DFT (PBE) gives copper(II) metavanadate (P-1) a total magnetic moment per atom of 0.00 μB/atom.

r2SCAN meta-GGA predicts that cadmium silicon diphosphide chalcopyrite has a total magnetic moment per atom of 0.00 μB/atom.

DFT (PBE) gives BaHgSnS4 (Ama2) a total magnetic moment per atom of 0.00 μB/atom.

r2SCAN meta-GGA gives UOs2P2 (I4/mmm) a total magnetic moment per atom of 0.00 μB/atom.

r2SCAN meta-GGA gives L12 PdCu3 a total magnetic moment per atom of 0.00 μB/atom.

r2SCAN meta-GGA gives K2La2O2Br5 (I4/mmm) a total magnetic moment per atom of 0.00 μB/atom.

r²SCAN+rVV10 gives zinc fluoroberyllate (I-4) a total magnetic moment per atom of 0.00 μB/atom.

r2SCAN meta-GGA gives CeIrIn5 (P4/mmm) a total magnetic moment per atom of 0.00 μB/atom.

r²SCAN+rVV10 predicts that Cs4PtO4 (C2/m) has a total magnetic moment per atom of 0.00 μB/atom.

r2SCAN meta-GGA gives TlFe2Te2 (Cmmm) a total magnetic moment per atom of 0.00 μB/atom.

r²SCAN+U gives LiCo3O5 (Cmcm) a total magnetic moment per atom of 0.00 μB/atom.

r2SCAN meta-GGA predicts that NdFeNi3B (P6/mmm) (remark: 4f moments left out) has a total magnetic moment per atom of 0.54 μB/atom.

r2SCAN meta-GGA predicts that Ca3Pd4As4 (Pmmm) has a total magnetic moment per atom of 0.00 μB/atom.

HSE06 hybrid DFT gives PbB6O10 (C2/c) a total magnetic moment per atom of 0.00 μB/atom.

HSE06 hybrid DFT gives LuGeTaO6 (P312) a total magnetic moment per atom of 0.00 μB/atom.

r2SCAN meta-GGA gives LaIr3Pt2 (P6/mmm) a total magnetic moment per atom of 0.00 μB/atom.

r2SCAN meta-GGA gives InAlSe3 (Cc) a total magnetic moment per atom of 0.00 μB/atom.

r2SCAN meta-GGA gives RbLiFe2O4 (P6322) a total magnetic moment per atom of 0.00 μB/atom.

r2SCAN meta-GGA gives BaBe2Se3 (Cmcm) a total magnetic moment per atom of 0.00 μB/atom.

r²SCAN+rVV10 predicts that Hf2CO2 (P-3m1) has a total magnetic moment per atom of 0.00 μB/atom.

r²SCAN+U gives MnO3 (P4/mmm) a total magnetic moment per atom of 0.00 μB/atom.

r²SCAN+rVV10 gives KAgFe2Te4 (P2) a total magnetic moment per atom of 0.00 μB/atom.

r²SCAN+U predicts that LiCo2CrO4 (C2/c) has a total magnetic moment per atom of 1.12 μB/atom.

r²SCAN+D4 gives Hg3(AsF6)2 (C2/m) a total magnetic moment per atom of 0.00 μB/atom.